Simulation summary

Calculations on Cd2Zn2TeSe3 (C2) with HSE06 with spin-orbit coupling where it matters, averaged at 300 K, over all directions yield a HSE06 mean hole effective mass mh* of 0.59 mₑ.

Calculations on silver antimonide (Ag3Sb) (P63/mmc, hexagonal) with r²SCAN yield a B0 of 86 GPa.

With r2SCAN, against HSE06's band edges, we obtain for interstitial H in InGa2AlAs4 (I-42m) a donor energy level below the bottom of the conduction band of 0.49 eV, a defect acceptor level above the valence band edge of 0.84 eV, an ionisation energy of the defect's deepest level with respect to the closer band edge of 0.49 eV and an E_f(H_i⁺, EF = E_VBM) of 1.28 eV.

With r²SCAN, we obtain for the (211) surface of Y2RuRh (Fm-3m) a surface energy of 1.7 J m⁻².

Calculations on strontium aluminum telluride (SrAl2Te4) (I422, tetragonal) with r²SCAN yield a mean atomic volume of 34 Å³/atom.

With vdW-DF-cx, we obtain for 1T-GeS2 a heat of formation of -0.3 eV per atom. In experiments on GeS2 (phase not stated), the formation enthalpy is -125.4 kJ/mol (298 K).

With r2SCAN+rVV10, we obtain for SnZn2MgPN5 (1 0 -1) (P21, monoclinic) a surface energy of 1.8 J m⁻².

With r2SCAN+U, we obtain for perovskite CrCaO3 a shear elastic modulus of 108 GPa and a modulus of elasticity in tension of 274 GPa.